Computed values

Q: What does DFT (r2SCAN) give for the CsICl6 (11-20) surface in R-3m, #166 (20.0 Å slab)?
A: The computed minimum direct band gap is 2.439 eV.

Q: What does hybrid DFT (HSE06) give for the (100) surface of calcium beryllium nitride (CaBe2N2) in I4/mcm, #140 (8.3 Å slab)?
A: The computed minimum direct band gap is 3.028 eV.

Q: What does HSE12 give for the Cs2In2As2O (110) surface in C2/m, #12 (12.1 Å slab)?
A: The computed minimum direct band gap is 1.835 eV.

Task: estimate the HSE03 result for the Pb4SSe2Te (11-20) surface in R3m, #160 (10.8 Å slab).
Answer: computed minimum direct band gap 1.231 eV

Task: estimate the hybrid DFT (HSE06) result for the orthorhombic beryllium silicon nitride (010) surface (11.5 Å slab).
Answer: computed minimum direct band gap 4.985 eV

Q: What does SCAN+rVV10 give for the CdHg4Se4Te (100) surface in I-4m2, #119 (6.6 Å slab)?
A: The computed minimum direct band gap is 0.526 eV.

Task: estimate the HISS result for the InAl2B2As5 (010) surface in Cm, #8 (3.8 Å slab).
Answer: computed minimum direct band gap 2.519 eV

Task: estimate the hybrid DFT (HSE06) result for the (001) surface of cesium gold bromide (Cs5AuBr4) in I4/mmm, #139 (18.0 Å slab).
Answer: computed minimum direct band gap 3.298 eV